formula & space group & system & functional & remark & substitutional energy [eV] \\
\hline
orthorhombic Hf1 Pd1 Si1 & #62 & Ta-on-Hf substitution, sublattice concentration 1/16 & SG4 & doubtful: it includes the strain energy of another functional's geometry & 1.1 \\
WGe2 & I4/mmm & Hf substituting for W, 1 in 9 & PET-OMAD-S (machine-learned potential) & - & -1.0 \\
CsNa2H3 & Immm & Li substituting for Na, 1 in 18 & DFT-PBEsol & - & -0.2 \\
orthorhombic Ba1 Zn5 & #63 & Ga-on-Zn substitution (site 2 of 3), sublattice concentration 1/20 & optB88-vdW & doubtful: it includes the strain energy of another functional's geometry & -0.1 \\
Cr23C6 & Fm-3m & Li substituting for Cr (12-fold site), 1 in 23 & DFT (LDA) & - & 0.0 \\
monoclinic Ag2 Cu1 Ni1 O4 & #10 & Fe-on-Ni substitution, sublattice concentration 1/4 & DFT-PBEsol & doubtful & -1.4 \\
trigonal Ge7 Sn5 & #143 & Bi-on-Sn substitution (next to 1 Ge and 3 Sn), sublattice concentration 1/15 & DFT-HSE06 & - & 0.7 \\
tetragonal Au4 Ca1 Pd2 & #139 & Cd-on-Au substitution, sublattice concentration 1/16 & DFT-PBEsol & - & -0.3 \\
hexagonal diamond elemental silicon & #194 & W substitutional, sublattice concentration 1/36 & DFT-PBEsol & - & 4.0 \\
Y4Sb3Bi & Pm-3m & Te substituting for Bi, 1 in 4 & DFT-HSE06 & doubtful: it includes the strain energy of another functional's geometry & -1.3 \\
cubic Mo2 Nb1 W1 & #216 & Ti-on-W substitution, sublattice concentration 1/8 & DFT-r2SCAN & - & -0.2 \\
orthorhombic Cu2 O3 Sr1 & #65 & Zn-on-Cu substitution, sublattice concentration 1/12 & DFT-HSE06 & - & -1.3 \\
stannite Cu2CdGeTe4 & - & Re-on-Cd substitution, sublattice concentration 1/4 & AM05 & doubtful: it includes the strain energy of another functional's geometry & 3.3 \\
zircon-type lanthanum orthovanadate & - & Ta-on-La substitution, sublattice concentration 1/6 & TM & doubtful: it includes the strain energy of another functional's geometry & 5.5 \\
hexagonal-diamond germanium & #194 & Cu substitutional, sublattice concentration 1/48 & DFT-HSE06 & - & 2.0 \\
β-Ti3Au & - & Na-on-Au substitution, sublattice concentration 1/8 & r2SCAN+D3(BJ)+SOC & - & 5.2 \\
2H-copper(I) aluminate & - & Mn-on-Cu substitution, sublattice concentration 1/8 & DFT-HSE06 & - & -0.1 \\
rhombohedral ordered Ge0.5Si5.5C & #160 & O-on-C substitution (site 1 of 2), sublattice concentration 1/6 & BEEF-vdW & doubtful: it includes the strain energy of another functional's geometry & -4.1 \\
monoclinic Ca2 La1 Nb1 O6 & #7 & Se-on-O substitution (site 6 of 6), sublattice concentration 1/24 & r2SCAN+rVV10 & - & 4.1 \\
Ga2Al3P5 & I-4m2 & Ge substituting for P (site 1 of 3), 1 in 25 & SevenNet-0 (machine-learned potential) & - & 1.1 \\
hexagonal S2 Se2 Sn1 W1 & #187 & Pb-on-Sn substitution, sublattice concentration 1/4 & BEEF-vdW & - & 0.5 \\
monoclinic Hg2 Se3 Te2 Zn3 & #8 & Fe-on-Zn substitution (site 1 of 3), sublattice concentration 1/9 & r2SCAN+rVV10 & doubtful: it includes the strain energy of another functional's geometry & 1.3 \\
trigonal S2 Se4 Sn2 Ta1 & #156 & Cl-on-S substitution (next to 3 Ta), sublattice concentration 1/8 & rVV10 & - & -0.8 \\
monoclinic As1 P1 Ru1 & #10 & Sn-on-As substitution, sublattice concentration 1/8 & DFT-HSE06 & doubtful: it includes the strain energy of another functional's geometry & 2.2 \\
orthorhombic Al2 Sb1 Zr5 & #69 & Bi-on-Sb substitution, sublattice concentration 1/4 & DFT (LDA) & doubtful: it includes the strain energy of another functional's geometry & 0.9 \\
monoclinic Ba1 F1 Sb1 Se2 & #14 & Rb-on-Ba substitution, sublattice concentration 1/8 & rev-vdW-DF2 & doubtful: it includes the strain energy of another functional's geometry & 3.6 \\
La2ScPd4Sb3 & C222 & K substituting for La, 1 in 6 & DFT-PBEsol & - & 2.2 \\
zinc-blende MgSe & F-43m & Cr substituting for Mg, 1 in 27 & DFT-r2SCAN & doubtful: the run may have ended in a false, metastable or unconverged electronic or spin state & 2.5 \\
corundum-type dititanium trioxide & #167 & Sc-on-Ti substitution, sublattice concentration 1/16 & BEEF-vdW & - & -1.3 \\
cubic Mo1 Ni4 Pt1 & #216 & Zn-on-Ni substitution, sublattice concentration 1/16 & DFT-PBEsol & - & 0.0 \\
Hf3S5Te & P3m1 & Sb substituting for Te, 1 in 4 & r2SCAN+D3(BJ) & - & 1.3 \\
rhombohedral Cr1 Mg2 Mn3 S8 & #166 & P-on-S substitution (next to 1 Mg and 3 Mn), sublattice concentration 1/16 & r2SCAN+rVV10 & - & 1.5 \\